Calculated properties

formula; symmetry; theory; remark; energy of mixing ΔE_mix (reference states: Ca2Pd2CuGe3 and Sr2Pd2CuGe3, both in space group Amm2) [meV/atom]
SrCaPd2CuGe3; P1; r²SCAN+D3(BJ); doubtful: it includes the strain energy of another functional's geometry; 6.753